DFT results

When a surface Ta atom (bonded to 10 Ta, and to 2 Cl of the adsorbate; 0.2 Å above the adsorbate-free surface's top heavy atom; one of 2 alike) beside the adsorbed product of the step TiCl3* → TiCl2* + Cl* (earlier: TiCl4 dissociates at its bond to Cl) on bare Ta(110) slab (adsorbate coverage of 0.81 per nm²) is calculated with r²SCAN ΔSCF on r²SCAN+rVV10 geometries (remark: its lab check passed, but had no case like this; may be in another magnetic state; the product may have lower forms), the Ta 4f7/2 binding energy (referenced to the Fermi level, calibrated to one measured line) is 22.36 eV, the Ta 4f7/2 chemical shift referenced to the substrate's own Ta 4f7/2 line is 0.80 eV, the ΔBE_initial(Ta 4f7/2) vs. substrate peak is 0.92 eV and the relaxation contribution to the Ta 4f7/2 chemical shift with respect to the substrate peak is -0.12 eV.
We ran r2SCAN on Ga_Si near the SiO<sub>2</sub>/Al<sub>0.25</sub>Ga<sub>0.75</sub>N heterointerface on the polar faces (5.8 Å into amorphous SiO<sub>2</sub> from interface 2 (N face, (000-1), of Al<sub>0.25</sub>Ga<sub>0.75</sub>N), site bonded to 4 O) (remark: one site in one model; includes a wider rearrangement of the stack; involves a charge at which the stack's own anions bond to each other; not converged with the cell's size; the same calculation in HSE06 missed its lab check) and found that its Hubbard U of the defect level, U_eff, with q = +1 as the middle charge state is -0.14 eV.